Calculated properties

When a neutral Zn vacancy in Sr3ZnN (Pm-3m) (35-atom cell, from the pure elements) is calculated with r2SCAN, the energy of formation is 0.42 eV.

When Na on the Sb site (NaSb) in Cu3 Sb1 Se4 (I4̄2m) (site fraction 1/4) is calculated with r2SCAN, the unit-cell edge length a is 5.641 Å, the lattice parameter c is 11.37 Å, the avg. dopant–NN distance (4 neighbors) is 2.744 Å and the relative change in volume per atom is -0.156 %.

When the neutral Zn vacancy (VZn) (site 2 of 5) in Cd2 Mg1 O8 Zn5 (Pm) (32-atom cell, μ_i = μ_i(pure element)) is calculated with HSE06 (remark: doubtful: it includes the strain energy of another functional's geometry), the energy of formation is 6.70 eV.

When a Pd1 Pt2 Ta1(001) slab (Pmmn) (film thickness 14.5 Å) is calculated with HISS, the electron work function is 5.20 eV.

When Pb substituting for Sn (site 2 of 3) in Sn3Si13 (Pm) (1 in 6) is calculated with LDA (remark: doubtful: it includes the strain energy of another functional's geometry), the substitution energy E_sub is 0.56 eV.

When I5 Li2 Rb3 (Immm) is calculated with r²SCAN+D3(BJ)-ATM, the ΔE_f is -1.77 eV atom⁻¹.

When a neutral Te vacancy (next to 1 Pt and 2 V) in a sheet of PtV2Te6 (27-atom cell) is calculated with r2SCAN (remark: doubtful), the net μ_spin per cell is 9.555 Bohr magnetons.

We ran r2SCAN on the neutral Sn vacancy (VSn) in Cu4 Ge3 Sn1 Sr2 (P4̄m2) (40 atoms per supercell) and found that its density of states within about 0.4 eV of the Fermi energy is 0.409 states/eV per atom.

When O6 Sn1 Sr2 Ti1 (Fm3̄m) is calculated with mBEEF (remark: doubtful: the cell and its end members may not have kept one structure), the energy of mixing ΔE_mix (reference states: SrTiO₃ and SrSnO₃, both in space group Pm3̄m) is -1.552 meV/atom.

We ran PBEsol on Cd1 Ge1 Pt1 (Pnma) and found that its ΔE_f is -0.34 eV atom⁻¹.

We ran rMS-RPBEl on RbAlO2 (I-42d) and found that its electron effective mass m* is 0.39 m0.

When the (010) surface of InAl3AsSb3 (Cm) (4.3 Å film) is calculated with optPBE-vdW, the VBM depth below vacuum is 5.33 eV.

When Al substituting for As in Sb2AsS2 (C2/m) (1 in 6) is calculated with HSE06+D3(BJ), the computed maximum gap around the Fermi energy is 0.430 eV and the computed energy separation between the highest filled and lowest empty states is 0.430 eV.

When Ti2Se3 (R-3c) is calculated with LDA, the density of states within about 0.2 eV of the Fermi energy is 0.792 states/eV per atom.

We ran PBEsol on Al6 Ir5 Rh1 (Cmmm) and found that its density of states within about 0.4 eV of the Fermi energy is 0.316 states/eV per atom.

When a Cd3 Se1 Te4 Zn2(010) slab (Imm2) (film thickness 8.8 Å) is calculated with r2SCAN, the electron affinity χ is 3.81 eV.